First-principles data

HCOOH(ad) on a Ru(0001) slab preloaded with 1.3 C5H4Et groups per nm², periodic surface cell of 1.59 square nanometres by RPBE//rev-vdW-DF2 (remark: the same calculation in rev-vdW-DF2 missed its lab check on clean surfaces) => adsorption energy (negative values indicate binding) -0.01 eV
H2S on C(111):H (diamond, one H per topmost C), non-dissociative adsorption, θ = 1.14 nm⁻² by HSE06-D3//r²SCAN+rVV10 (remark: not checked against measurements) => E_ads (negative for stable adsorption) -0.18 eV
atomic O adsorbed on Ge(111), with one H on each top Ge atom, coverage 0.80 per nm² by RPBE-D3//r²SCAN+rVV10 (remark: not checked against measurements; at best metastable, as a reacted form is lower in r2SCAN+rVV10; a bond of the surface opens) => E_ads (negative for stable adsorption) -4.24 eV, adsorption energy with respect to 1/2 O2(g) -1.35 eV
tricarbonyl(1,3-cyclohexadiene)ruthenium adsorbed on bare α-MoO3(010), non-dissociative adsorption, θ = 0.77 nm⁻² by HSE06-D3//r²SCAN+rVV10 (remark: not checked against measurements; the gap nearly closes, so it's sensitive to the cell and method) => E_ads (negative for stable adsorption) -0.48 eV
adsorbed HCOOH on the Si0.5Ge0.5(100)-2×1 surface with singly H-terminated dimers (one H per dimer atom), non-dissociative adsorption, θ = 0.82 nm⁻² by RPBE-D3//r²SCAN+rVV10 (remark: not checked against measurements; one random arrangement of the alloy; at best metastable, as a reacted form is lower in r2SCAN+rVV10) => E_ads (negative for stable adsorption) -0.25 eV
MoO2/β-Mo2N(001) (mixed Mo/N termination) by RPBE//rev-vdW-DF2 (remark: the same calculation in rev-vdW-DF2 missed its lab check) => adsorption energy (negative values indicate binding) -4.95 eV, E_form (ref. Mo(s), H2O(g), H2(g)) -1.37 eV
SiMe3Cl adsorbed on chlorinated rutile TiO2(110), with 2.6 terminal Cl and 2.6 bridging Cl per nm², non-dissociative adsorption, θ = 0.87 nm⁻² by HSE06-D3//r²SCAN+rVV10 (remark: not checked against measurements; depends on the slab's thickness) => E_ads (negative for stable adsorption) -0.97 eV
SF4 on amorphous Al2O3 with 7.2 OH/nm², non-dissociative adsorption, θ = 0.90 nm⁻² by ωB97M-V//r²SCAN+rVV10 (remark: not checked against measurements; partly dissociated, with a bond stretched by over 18%; one small patch, and a learned potential made the glass; the surface is metastable, as it has a lower form; at best metastable, as a reacted form is lower in r2SCAN+rVV10) => E_ads (negative for stable adsorption) -0.91 eV
enolic acetylacetone (acacH) on clean Mo(110), non-dissociative adsorption, θ = 0.89 nm⁻² by r²SCAN+rVV10 (remark: this method missed its lab check) => E_ads (negative for stable adsorption) -2.92 eV
octafluorocyclobutane adsorbed on Si(100)-(2×1), with one OH and one H on each dimer, and every OH on the same side of the row, non-dissociative adsorption, θ = 0.85 nm⁻² by HSE06-D3//r²SCAN+rVV10 (remark: not checked against measurements) => E_ads (negative for stable adsorption) -0.26 eV
GaMe3 adsorbed on chlorinated monoclinic HfO2(-111), with 2.3 terminal Cl and 6.9 bridging Cl per nm², non-dissociative adsorption, θ = 0.76 nm⁻² by RPBE-D3//r²SCAN+rVV10 (remark: not checked against measurements) => E_ads (negative for stable adsorption) -0.45 eV
AlMe3 adsorbed on bare θ-TaN(0001), ending in Ta, coverage 1.12 per nm², intact by vdW-DF2 (remark: the same calculation in r2SCAN+rVV10 missed its lab check; counts from the monomer, though the vapour can be largely dimers; the surface is metastable, as it has a lower form; at best metastable, as a reacted form is lower in r2SCAN+rVV10) => E_ads (negative for stable adsorption) -1.14 eV
Cu(hfac)2 adsorbed on Al-terminated θ-CuAl2(001) precovered with 21.9 Cu per nm², 1.83 nm² cell, hfac: hexafluoroacetylacetonate by optB88-vdW//rev-vdW-DF2 (remark: the same calculation in rev-vdW-DF2 missed its lab check on clean surfaces; the surface itself rearranges; the layer rearranges into a lower form than its reference; it may split as it lands; the layer is metastable) => adsorption energy (negative values indicate binding) -3.49 eV, change in adsorption energy relative to the clean surface (positive = weaker binding) 3.10 eV
SiCl2I2 adsorbed on the Si-terminated (10-11) surface of hexagonal MoSi2 by r²SCAN+rVV10//rev-vdW-DF2 (remark: the same calculation in rev-vdW-DF2 missed its lab check) => adsorption energy (negative values indicate binding) -0.65 eV, formation energy ΔEf with respect to gaseous HCl, SiH4, HI and H2 -3.64 eV
Al(N(CH3)2)(CH3)2 adsorbed on Al/Sc-terminated Al3Sc(111) by optB88-vdW//rev-vdW-DF2 (remark: the same calculation in rev-vdW-DF2 missed its lab check) => adsorption energy (negative values indicate binding) -1.71 eV, formation energy referenced to solid Al and gas-phase CH4, NH3 and H2 0.90 eV
Al(CH3CH(CH2)CH3)2(EtCp) adsorbed on Al/Ni-terminated NiAl(110) by r²SCAN+rVV10//rev-vdW-DF2 (remark: the same calculation in rev-vdW-DF2 missed its lab check; some starts fell apart, so it may be short-lived) => adsorption energy (negative values indicate binding) -1.29 eV, E_form (ref. Al(s), CH4(g), H2(g)) 12.26 eV